1. Ba3Mg2 in P4/mmm, (101) surface, 16.8 Å film: HSE06 hybrid DFT (remark: doubtful: it includes the strain energy of another functional's geometry) surface energy 0.46 J/m2
2. orthorhombic ordered CsRbTe$_{0.5}$Se$_{0.5}$ in Imma, no. 74: r2SCAN meta-GGA shear modulus (Hill average) 5.11 GPa, Young's modulus (Hill average) 13.53 GPa, energy of mixing from CsRbTe and CsRbSe in the P4/nmm structure 5.755 meV/atom, Poisson's ratio (Hill average) 0.325, longitudinal speed of sound in a polycrystal 2.379 km/s, transverse speed of sound in a polycrystal 1.212 km/s